DFT results

tetragonal Ag4Pd5Mg [P4/mmm], (101) face, film thickness 12.3 Å by HSE06 hybrid DFT → DOS within ~0.2 eV of EF 0.182 states/eV per atom
orthorhombic AuLaOS [Cmme], N on the O site (N_O), 1/8 substitution by HSE06 hybrid DFT → computed max. energy gap near EF 1.523 eV, computed occupied-unoccupied gap 0.000 eV
Pu2AsP [P4/mmm] by HSE06 hybrid DFT → magnetic moment 2.49 μB per atom
tetragonal AlRh8 [I4/mmm], neutral B interstitial (B_i), 27 atoms per supercell by r2SCAN meta-GGA → displacement d_max of the most displaced host atom 0.246 angstrom
monoclinic AlB5P5As [Pm] by HSE06 hybrid DFT → computed max. energy gap near EF 0.611 eV, computed occupied-unoccupied gap 0.611 eV
Y2SbTe [P4/mmm] by DFT-LDA (remark: doubtful) → DOS within ~0.4 eV of EF 0.343 states/eV per atom
orthorhombic CuCa2O3 [Immm], La on the Ca site (La_Ca), 1/10 substitution by DFT (PBEsol) → substitution energy E_sub -1.05 eV
NiAuSn4 [P4/mmm], neutral C interstitial, 24-atom cell, from the pure elements by BEEF-vdW (remark: doubtful: it includes the strain energy of another functional's geometry) → formation enthalpy 3.49 eV
hexagonal PtTe [P63/mmc] by DFT (PBEsol) → DOS within ~0.2 eV of EF 0.563 states/eV per atom
YZrP2 [R-3m] by HSE06 hybrid DFT → DOS within ~0.2 eV of EF 0.328 states/eV per atom, average vF 7.359 10⁵ m/s
tetragonal Al8Si [I4/mmm] by DFT-LDA → computed E_gap 0.00 eV
orthorhombic AuCaSr2 [Pnma] by SevenNet-0 (machine-learned potential) → volume 38.5 A^3/atom
TiV2Ir [F-43m] by DFT (PBEsol) → incompressibility 232 GPa
tetragonal AgPd5 [P4/mmm], neutral vacancy on the Pd sublattice (V_Pd) (site 2 of 3), in the palladium-rich limit, using a cell of 54 atoms by DFT (PBEsol) → formation enthalpy 1.43 eV
triclinic ordered Mg0.8Zn0.2S0.2Se0.8 [P1] by DFT (PBEsol) → density 3.444 g/cm³, ⟨dNN⟩ 2.454 angstrom, a 5.822 angstrom, b 7.106 angstrom, unit-cell parameter c 7.129 angstrom, average distance between Zn and its 4 nearest neighbours 2.428 angstrom
tetragonal Al3FeMn2 [P4/mmm], (110) face, film thickness 6.0 Å by PBEsol+DMFT → computed E_gap 0.00 eV
hexagonal IrCsS2 [P63/mmc] by HSE06 hybrid DFT → computed max. energy gap near EF 2.287 eV, computed occupied-unoccupied gap 2.287 eV
FeReP, film with its surfaces parallel to the (010) planes, around 8 Å in thickness by MS-PBEl → magnetic moment 0.23 μB per atom
rhombohedral MgCaP2Se6 [R3], two-dimensional crystal, layer number N = 1 by DFT-LDA → electron affinity χ 4.31 eV
U2AsN2 [P-3m1], (11-20) surface, 3.8 Å film by DFT (PBEsol) → computed E_gap 0.00 eV
tetragonal MnMoTa2 [P4/mmm] by MACE-MPA-0 (machine-learned potential) → minimum optical phonon frequency ω_min at the Γ point (imaginary modes negative) 102.4 cm^-1
rhombohedral Zn3AuMg4 [R-3m], (10-10) face, film thickness 6.6 Å by r2SCAN meta-GGA → surface energy σ 0.96 J/m²
tetragonal MoTiC [I41md], vanadium on the Mo site, 1/10 substitution by HSE06 hybrid DFT → DOS within ~0.4 eV of EF 0.405 states/eV per atom
ZrTi5Pt4Ni2 [Pm] by BEEF-vdW (remark: doubtful: it includes the strain energy of another functional's geometry) → alloy formation enthalpy from the P21/m parent compounds Ti3Pt2Ni and Zr3Pt2Ni 12.45 meV/atom